[r2SCAN meta-GGA] zinc-blende CdS, Sn on the S site (Sn_S): distance between Sn and its nearest neighbor S in the +4 charge state = 2.60 Å, Sn off-site displacement, q = +4 = 1.99 Å